{"compound": "cubic ScAl", "space_group": "Pm-3m, No. 221", "system": "vacancy-assisted La migration, starting from La_Al + V_Al, lowest-energy pair with La moved to the Sc site", "method": "optB86b-vdW on r2SCAN geometries", "remark": "the same calculation in r2SCAN missed its lab check; the whole cell distorts, so it may depend on the cell's size; may not be converged with the cell's size; an upper bound", "activation energy of diffusion at a fixed vacancy concentration [eV]": 1.84}
{"compound": "the gas-phase ligand exchange GeCl4 + GeH4 → GeHCl3 + GeH3Cl", "method": "transition-state theory with Eckart tunneling on PBE0-D3(BJ)//ωB97X-D3(BJ)", "remark": "not checked against measurements", "log10 of the rate constant in cm³ molecule⁻¹ s⁻¹ (100 °C, high-pressure limit)": -36.5, "log10 of the rate constant in cm³ molecule⁻¹ s⁻¹ (200 °C, high-pressure limit)": -31.5, "log10 of the rate constant in cm³ molecule⁻¹ s⁻¹ (300 °C, high-pressure limit)": -28.2, "log10 of the rate constant in cm³ molecule⁻¹ s⁻¹ (400 °C, high-pressure limit)": -25.9}
{"compound": "α-cristobalite SiO2(101) surface with 4.9 single silanol groups per nm²", "system": "band of the O-H stretch of hydrogen-bonded OH bonded to Si (one mode per cell) at the reacting site after the step O-HfCl3* + tBuOH → O-HfCl2(OtBu)* + HCl (earlier: HfCl4 binds at O-H and loses Cl as HCl), A_cell = 1.6 nm²", "method": "rev-vdW-DF2", "remark": "the product may have lower forms", "mean length of the stretching bonds [Å]": 0.996}
{"compound": "vitreous InGaZnO4", "system": "reaction Zn-O + NH3 → Zn-NH2 + H-O of one molecule with one Zn-O bond, at one 1.97 Å bond picked for a low transition state, with the attacked Zn bonded to 5 O, and the leaving O to 2 Zn, 1 Ga and 1 In at angles of 91°, 104° and 148° to the bond, in the product", "method": "r2SCAN+rVV10", "remark": "a learned potential made the glass; other bonds change too; the attacked bond doesn't fully break", "distance from the attacked Zn to the leaving O [Å]": 2.14, "distance from the attacked Zn to the molecule's N [Å]": 1.99, "distance from the molecule's N to the transferred H [Å]": 3.54, "distance from the leaving O to the transferred H [Å]": 1.01}
{"compound": "Al-terminated θ-CuAl2(110) / 3 atomic planes of N-terminated rock-salt TiN(111) / Al-terminated θ-CuAl2(110) junction", "system": "written from the bottom layer up, lattice-matched with 7:19:7 surface cells, strains up to 1.8%, close-packed rows misoriented by 10° at the lower interface and 10° at the upper", "method": "r2SCAN + Landauer transport", "remark": "this method missed its lab check on sharp joins of pure metals; an idealized interface; a layer is distorted or partly rebuilt; may not be converged; a lower structure may exist", "specific resistance [fΩ m²]": 14.1, "mean electron reflection probability [%]": 92.7, "Landauer conductance per area [×10¹⁵ S/m²]": 0.06591}
{"compound": "the reaction CH3OH* → CH3O* + H* on Ir(211) precovered with 1.6 hfac per nm²", "system": "1.82 nm² cell, hfac: hexafluoroacetylacetonate", "method": "r2SCAN+rVV10//rev-vdW-DF2", "remark": "not checked against measurements", "reaction energy (each species adsorbed separately) [eV]": -0.37}
{"compound": "Si(100)-(2×1) with one NH2 and one H coadsorbed on each dimer in a non-alternating arrangement along the row", "system": "surface Si atom (bonded to H and 2 Si, and to F of the adsorbate; 1.6 Å below the adsorbate-free surface's top heavy atom) beside reacted XeF2 (split into Xe (with no bond to the surface) and 2 × F (on Si)), surface coverage 0.85 nm⁻²", "method": "r2SCAN+rVV10", "remark": "other products may be lower", "bond length Si-H [Å]": 1.50, "bond length Si-Si [Å]": 2.35, "bond length Si-F (to the adsorbate) [Å]": 1.61}
{"compound": "one Re atom on free-standing monolayer h-BN with a 21.8° tilt boundary of pentagons and heptagons, with N-N bonds", "method": "RPBE on r2SCAN+rVV10 geometries", "remark": "not checked against measurements; the saddle is unconfirmed; assumes that the spin changes freely", "barrier to pass through the sheet from its deepest site [eV]": 3.18}
{"compound": "clean Cu(111)", "system": "Zr atom (bonded to 3 N and 5 C) of intact adsorbed ZrCp(NMe2)3, surface coverage 0.67 nm⁻²", "method": "PBEsol ΔSCF on r2SCAN+rVV10 geometries", "remark": "not checked against measurements; less sure for a transition metal in a compound", "core-level Zr 3d5/2 binding-energy shift (relative to Zr bonded to 3 N and 5 C in gaseous ZrCp(NMe2)3, after adding the adsorbate-free surface's work function) [eV]": 0.33}
{"compound": "second intermediate in the aqueous cleavage of the Si-Si bond of SiH2(NH2)-SiH3 (a cluster model of silicon-rich nitride) by F⁻", "system": "3 further explicit waters, etchant at 1 mol/L, associative path; at this point: adduct", "method": "ωB97M-V/SMD//B3LYP-D4", "Si-Si Wiberg bond order (bond to the leaving group)": 0.95, "intrinsic atomic orbital charge on the central Si [e]": 0.88, "intrinsic atomic orbital charge on the leaving Si [e]": 0.32, "Si-F Wiberg bond order (new bond)": 0.42}
{"compound": "AlN(0001) with co-adsorbed H on surrounding sites", "system": "reaction OH* + H* → O* + H2(g) (elimination from an adsorbed fragment; the group's H leaves with the other site's H, and its O atom bonds to that site) at two neighbouring top atoms (Al-OH and Al-H), 0.75 ML H coverage, 1.00 nm² surface cell", "method": "HSE06-D3(BJ)//r2SCAN+rVV10", "remark": "not checked against measurements; the surface rearranged as it relaxed", "desorption energy of the gaseous product [eV]": 0.21}
{"compound": "amorphous indium zinc oxide with an atomic In:Zn ratio of 2:1", "system": "In atom (bonded to 5 O at 2.06 to 2.35 Å), pristine, quenched model 5", "method": "r²SCAN", "remark": "such values missed their lab check, which had only other elements; a learned potential made the glass", "quadrupole coupling C_Q of ¹¹⁵In [MHz]": -212, "field-gradient asymmetry η": 0.32}
{"compound": "C-type scandium oxide", "system": "interstitial Mo (Mo_i)", "method": "HSE", "distance from the Mo atom to its nearest neighbour, O (charge 0) [Å]": 2.19}
{"compound": "orthorhombic hafnium oxide", "space_group": "Pca21, No. 29", "system": "La on the Hf site (La_Hf), 0 charge state, S = 1/2, symmetry close to C1", "method": "r2SCAN on HSE06 geometries", "remark": "a lower, rearranged state exists; the electron may be partly the host's own", "net spin on all the Hf atoms [electrons]": -0.02, "net spin on all the La atoms [electrons]": 0.03, "net spin on all the O atoms [electrons]": 0.99}
{"compound": "interstitial oxygen near the SiO2-on-Si0.75Ge0.25(001) interface, Si0.75Ge0.25 strained to Si", "system": "1.8 Å deep in Si0.75Ge0.25 from interface 1, bonded to 2 Si in the 0 charge state and to 2 Si in the -2 state", "method": "HISS", "remark": "one site in one model; one charge is only metastable; its rebonding leaves an atom further out short of a bond; its depth differs with its charge; the same calculation in HSE06 missed its lab check", "transition level above valence band of Si0.75Ge0.25 (-1/-2) [eV]": 1.45}
{"compound": "zinc blende ZnS", "system": "Ge on the Zn site (Ge_Zn), net spin moment: 1 μB for charge +1, 0 μB for charge 0", "method": "DD-r2SCAN + one-dimensional multiphonon theory with HSE06 coupling", "remark": "from an extrapolated curve; other routes probably dominate; such values missed their lab check badly, and real capture can be far faster", "direct multiphonon capture cross-section at 300 K (electron capture at charge +1) [cm²]": 3.7e-20}
{"compound": "O3 on the 2×1 Ge(100) surface, each dimer half SH- and half H-terminated, with the SH ends all on one side of the row", "system": "coverage 0.78 per nm², reacted: split into O2 (on Ge) and O (on Ge), 1 O-O bond opened", "method": "HSE06-D3//r2SCAN+rVV10", "remark": "not checked against measurements; other products may be lower", "reactive adsorption energy from the gas (negative if exothermic) [eV]": -5.70}
{"compound": "reaction of adsorbed NH3 with adsorbed Cl to give adsorbed NH2 and adsorbed HCl on Ru(0001) pre-covered with 5.9 Cl atoms per nm²", "system": "lateral cell area: 1.02 nm²", "method": "harmonic transition-state theory on RPBE//rev-vdW-DF2", "log10 of the forward rate constant in s⁻¹ (200 °C, per site at unit coverages)": -9.2, "log10 of the forward rate constant in s⁻¹ (300 °C, per site at unit coverages)": -5.5, "log10 of the forward rate constant in s⁻¹ (400 °C, per site at unit coverages)": -2.8, "log10 of the backward rate constant in s⁻¹ (300 °C, per site at unit coverages)": 7.0}
{"compound": "amorphous gallium zinc oxide with an atomic Ga:Zn ratio of 1:2", "system": "O atom (bonded to 1 Ga and 3 Zn; 2.90 Å from the defect) at interstitial H (charge -1; as a hydroxyl; nearest metals Zn at 2.4 Å, Zn at 2.4 Å, Ga at 2.5 Å, Zn at 2.9 Å and Zn at 3.1 Å)", "method": "r²SCAN", "remark": "not checked against measurements; a learned potential made the glass; metals trap two of the electrons, and in HSE06 such forms are almost never as stable as charge +1; includes a lasting rearrangement of the glass; without the cell's charged background, about 0.2 eV higher per unit of positive charge; with the core hole its sign may differ", "initial-state O 1s binding-energy shift (relative to its element's mean in the defect-free film) [eV]": 0.43, "initial-state O 1s binding-energy shift (relative to the same atom without the defect) [eV]": 0.08}
{"compound": "β-Si3N4(0001) (NH2: 6.0/nm², NH: 6.0/nm²)", "system": "reaction N-H* + Zr(MeCp)2Me(OMe) → N-Zr(MeCp)2(OMe)* + CH4 (first ligand exchange), lateral cell size 1.50 nm²", "method": "r2SCAN+rVV10", "highest occupied level of the slab (before the step, relative to vacuum) [eV]": -4.24, "lowest unoccupied level of the slab (before the step, relative to vacuum) [eV]": -0.54, "change in the cell's outward dipole (at the transition state, from the surface before the step) [e Å]": -0.40, "Hirshfeld charge of the reacting H atom (at the transition state) [e]": 0.03}
{"compound": "substitutional S_Sc at the coincidence boundary between Al3Sc (111) and N-terminated wz-AlN (000-1)", "system": "areal solute density 1/1.16 nm⁻², commensurate 4:13 surface cells, θ = 13.9°, ε(AlN) = 3.2%, 3.2%", "method": "r²SCAN", "remark": "not checked against measurements; an idealized interface, with no sites tried inside the AlN; the solute relaxes over 1 Å off that site", "segregation energy from a substitutional site in bulk Al3Sc (negative if bound) (most stable site) [eV]": -2.57}
{"compound": "single Zn adatom on clean RuAl(110)", "method": "transition-state theory on rev-vdW-DF2", "remark": "the same calculation in r2SCAN+rVV10 missed its lab check on barriers", "rate per path of hopping in the second easiest direction (25 °C) [s⁻¹]": 140, "rate per path of hopping in the second easiest direction (100 °C) [s⁻¹]": 16000, "rate per path of hopping in the second easiest direction (250 °C) [s⁻¹]": 3.4e+06, "rate per path of hopping in the second easiest direction (400 °C) [s⁻¹]": 6.6e+07}
{"compound": "combined attack of HF and H3O⁺ on Ge(OH)3-OH with Ge–O bond breaking in aqueous medium", "system": "3 additional explicit water molecules, 1 M preassociated etchant, associative pathway", "method": "ωB97M-V/C-PCM//B3LYP-D4", "remark": "this method missed its lab check; the change with temperature is unreliable", "log10 of the Eyring rate per bond in s⁻¹ (80 °C, 1 mol/L of preassociated etchant)": 6.1}
{"compound": "zinc-blende GaSb", "space_group": "F-43m", "system": "interstitial Au", "method": "DD-RSH-CAM", "remark": "an unsure finite-size correction; a lower state may be missing; spin-orbit coupling matters here, and is left out; less sure for a partly filled d or f shell; a charge may not be stable; this method missed its lab check", "transition level above valence band (+1/0) [eV]": 0.78, "transition level below conduction band (+1/0) [eV]": 0.24, "transition level above valence band (0/-1) [eV]": 0.93, "transition level below conduction band (0/-1) [eV]": 0.08}